Computed values

At the DFT-PBE level, CuGeAs in F-43m, No. 216 shows an elastic modulus C<sub>44</sub> of 14.19 GPa, a VRH Poisson's ratio of 0.393, a v<sub>L</sub> (polycrystal) of 4.119 km/s, a transverse elastic wave velocity in the polycrystal of 1.729 km/s and a Debye temperature (elastic) of 220.5 K.